We ran HSEsol on Sr2Bi3 (space group No. 52) and found that its mean density of states in a window of roughly ±0.4 eV centred on E_F is 0.238 states/eV per atom.